First-principles data

[r2SCAN] CaMg2Al9 in R-3m: ⟨q_Bader⟩(Ca) = 1.32 e, ⟨q_Bader⟩(Mg) = 1.53 e, ⟨q_Bader⟩(Al) = -0.49 e
[r2SCAN] LaZnSnH in P4/nmm: ⟨q_Bader⟩(La) = 1.57 e, ⟨q_Bader⟩(Zn) = -0.07 e, ⟨q_Bader⟩(Sn) = -0.83 e, ⟨q_Bader⟩(H) = -0.67 e
[r2SCAN] Y2Mg3Ag9 in C222: ⟨q_Bader⟩(Y) = 1.74 e, ⟨q_Bader⟩(Mg) = 1.51 e, ⟨q_Bader⟩(Ag) = -0.89 e
[r2SCAN] La2Ru2Zn in C2/c: ⟨q_Bader⟩(La) = 1.15 e, ⟨q_Bader⟩(Ru) = -1.07 e, ⟨q_Bader⟩(Zn) = -0.15 e
[r2SCAN] A15 Nb3Si in Pm-3n: ⟨q_Bader⟩(Nb) = 0.42 e, ⟨q_Bader⟩(Si) = -1.25 e
[r2SCAN+rVV10] ordered Rb0.5K0.5InCl2 in P2/m: ⟨q_Bader⟩(Rb) = 0.84 e, ⟨q_Bader⟩(K) = 0.85 e, ⟨q_Bader⟩(In) = 0.78 e, ⟨q_Bader⟩(Cl) = -0.81 e
[r2SCAN] NbRu2Cu in P4/mmm: ⟨q_Bader⟩(Nb) = 1.30 e, ⟨q_Bader⟩(Ru) = -0.56 e, ⟨q_Bader⟩(Cu) = -0.19 e
[r2SCAN+rVV10] RbBiGeSe3 in P21/m: ⟨q_Bader⟩(Rb) = 0.81 e, ⟨q_Bader⟩(Bi) = 1.19 e, ⟨q_Bader⟩(Ge) = 0.57 e, ⟨q_Bader⟩(Se) = -0.85 e
[r2SCAN+U] FeGe2O4 in Imma: ⟨q_Bader⟩(Fe) = 1.44 e, ⟨q_Bader⟩(Ge) = 1.89 e, ⟨q_Bader⟩(O) = -1.31 e
[r2SCAN] FePt9Al2 in P4/mmm: ⟨q_Bader⟩(Fe) = 1.05 e, ⟨q_Bader⟩(Pt) = -0.60 e, ⟨q_Bader⟩(Al) = 2.17 e
[r2SCAN+rVV10] NaPu5Cl12 in C2/m: ⟨q_Bader⟩(Na) = 0.90 e, ⟨q_Bader⟩(Pu) = 1.70 e, ⟨q_Bader⟩(Cl) = -0.78 e
[r2SCAN] YbMoO4Cl in P-1: ⟨q_Bader⟩(Yb) = 2.23 e, ⟨q_Bader⟩(Mo) = 2.77 e, ⟨q_Bader⟩(O) = -1.07 e, ⟨q_Bader⟩(Cl) = -0.71 e
[r2SCAN] Y2Mg3Ru2 in C2/m: ⟨q_Bader⟩(Y) = 1.51 e, ⟨q_Bader⟩(Mg) = 1.13 e, ⟨q_Bader⟩(Ru) = -3.21 e
[r2SCAN+rVV10] La2SnSb4 in P-4m2: ⟨q_Bader⟩(La) = 1.49 e, ⟨q_Bader⟩(Sn) = 0.20 e, ⟨q_Bader⟩(Sb) = -0.79 e
[r2SCAN] LaRh2SbP in P4/nmm: ⟨q_Bader⟩(La) = 1.59 e, ⟨q_Bader⟩(Rh) = -0.55 e, ⟨q_Bader⟩(Sb) = -0.05 e, ⟨q_Bader⟩(P) = -0.44 e
[r2SCAN] La3IrGa in P-1: ⟨q_Bader⟩(La) = 1.12 e, ⟨q_Bader⟩(Ir) = -1.90 e, ⟨q_Bader⟩(Ga) = -1.45 e
[r2SCAN] CuAgAu14 in Amm2: ⟨q_Bader⟩(Cu) = 0.39 e, ⟨q_Bader⟩(Ag) = 0.26 e, ⟨q_Bader⟩(Au) = -0.05 e
[r2SCAN] TiRhPd in P63/mmc: ⟨q_Bader⟩(Ti) = 1.53 e, ⟨q_Bader⟩(Rh) = -0.93 e, ⟨q_Bader⟩(Pd) = -0.60 e
[r2SCAN] Tl2B4O5(OH)4·H2O in P-1: ⟨q_Bader⟩(Tl) = 0.84 e, ⟨q_Bader⟩(H) = 0.62 e, ⟨q_Bader⟩(B) = 2.42 e, ⟨q_Bader⟩(O) = -1.51 e
[r2SCAN+U] CsPuHCl6 in P1: ⟨q_Bader⟩(Cs) = 0.90 e, ⟨q_Bader⟩(Pu) = 2.29 e, ⟨q_Bader⟩(H) = 0.41 e, ⟨q_Bader⟩(Cl) = -0.60 e
[r2SCAN+rVV10] BaAu2SbAs in P21/m: ⟨q_Bader⟩(Ba) = 1.34 e, ⟨q_Bader⟩(Au) = -0.60 e, ⟨q_Bader⟩(Sb) = 0.06 e, ⟨q_Bader⟩(As) = -0.21 e
[r2SCAN] Zr5Zn2Sb in I4/mcm: ⟨q_Bader⟩(Zr) = 0.99 e, ⟨q_Bader⟩(Zn) = -1.52 e, ⟨q_Bader⟩(Sb) = -1.92 e
[r2SCAN] Li3Ag2Ge3 in Pn-3m: ⟨q_Bader⟩(Li) = 0.87 e, ⟨q_Bader⟩(Ag) = -0.47 e, ⟨q_Bader⟩(Ge) = -0.55 e
[r2SCAN] HfZrSbAs in P-3m1: ⟨q_Bader⟩(Hf) = 1.59 e, ⟨q_Bader⟩(Zr) = 1.55 e, ⟨q_Bader⟩(Sb) = -1.33 e, ⟨q_Bader⟩(As) = -1.81 e
[r2SCAN] Mg3ZrRh2 in Amm2: ⟨q_Bader⟩(Mg) = 1.42 e, ⟨q_Bader⟩(Zr) = 1.01 e, ⟨q_Bader⟩(Rh) = -2.63 e
[r2SCAN+rVV10] C5H3Br2Cl2HgN in P21/c: ⟨q_Bader⟩(Hg) = 0.75 e, ⟨q_Bader⟩(C) = 0.28 e, ⟨q_Bader⟩(N) = -1.30 e, ⟨q_Bader⟩(H) = 0.12 e, ⟨q_Bader⟩(Br) = -0.40 e, ⟨q_Bader⟩(Cl) = -0.21 e
[r2SCAN] Cu4Ag3 in I4/mmm: ⟨q_Bader⟩(Cu) = 0.03 e, ⟨q_Bader⟩(Ag) = -0.03 e
[r2SCAN] VAu8Al2 in Cm: ⟨q_Bader⟩(V) = 1.25 e, ⟨q_Bader⟩(Au) = -0.66 e, ⟨q_Bader⟩(Al) = 2.00 e
[r2SCAN+rVV10] Na2Au2ThTe4 in C2/m: ⟨q_Bader⟩(Na) = 0.86 e, ⟨q_Bader⟩(Au) = -0.35 e, ⟨q_Bader⟩(Th) = 2.03 e, ⟨q_Bader⟩(Te) = -0.76 e
[r2SCAN] K2ZnO2 in Ibam: ⟨q_Bader⟩(K) = 0.81 e, ⟨q_Bader⟩(Zn) = 1.16 e, ⟨q_Bader⟩(O) = -1.38 e
[r2SCAN] La2Mn3Cu9As7 in P-6: ⟨q_Bader⟩(La) = 1.58 e, ⟨q_Bader⟩(Mn) = 0.95 e, ⟨q_Bader⟩(Cu) = 0.10 e, ⟨q_Bader⟩(As) = -0.99 e
[r2SCAN] BaBe2Ge2O7 in Pmn21: ⟨q_Bader⟩(Ba) = 1.69 e, ⟨q_Bader⟩(Be) = 1.76 e, ⟨q_Bader⟩(Ge) = 2.46 e, ⟨q_Bader⟩(O) = -1.45 e